DFT results

We ran r2SCAN+rVV10 on a Pm₄HgS₂(012) slab (Cmcm, #63) and found that its surface energy is 1.11 J/m².
When an Au₂SiF₈(011̄) slab (P1̄, #2) is calculated with r2SCAN+rVV10, the surface energy is 0.16 J/m².
We ran r2SCAN on the (10-10) surface of Zn3Al2Te6 (R3) (remark: may be polar) and found that its surface energy is 0.41 J/m².
When a Zr₂Se₂S(010) slab (C2/m, #12) is calculated with r2SCAN, the surface energy is 0.53 J/m².
When a HfTa₅Mo₆(123) slab (Immm, #71) is calculated with r2SCAN+rVV10, the surface energy is 3.04 J/m².
When a 1T-LiTiS₂(101̄3) slab is calculated with r2SCAN+rVV10, the surface energy is 0.74 J/m².
We ran r2SCAN on a Mn₃Fe₃Ga₂(112) slab (Pmmm, #47) and found that its surface energy is 1.74 J/m².
We ran r2SCAN+rVV10 on an Ac₂Ga₂Te(101̄7) slab (R3̄m, #166) and found that its surface energy is 1.00 J/m².
When a CoPtSn₄(101) slab (P4/mmm, #123) (spin-restricted) is calculated with r2SCAN, the surface energy is 0.67 J/m².
We ran r2SCAN on an ordered Ga₀.₇₅Al₀.₂₅Bi(100) slab (P4̄3m, #215) and found that its surface energy is 0.51 J/m².
We ran r2SCAN+rVV10 on a Dy(202̄3) slab (P6₃/mmc, #194) and found that its surface energy is 1.27 J/m².
We ran r2SCAN on the (001) surface of BaCuTe2 (P21/c) (remark: perhaps lowered by a distortion) and found that its surface energy is 0.25 J/m².
When the (10-12) surface of Ba3(BO3)P (P63/mmc) is calculated with r2SCAN (remark: may be polar), the surface energy is 0.93 J/m².
We ran r2SCAN+U on a Zn₂Fe₃CrO₈(101̄1) slab (R3̄m, #166) and found that its surface energy is 1.60 J/m².
We ran r2SCAN on the (310) surface of Ca3PN (Pm-3m) and found that its surface energy is 1.01 J/m².
When an In₄SbS₈(210) slab (F4̄3m, #216) is calculated with r2SCAN+rVV10, the surface energy is 0.35 J/m².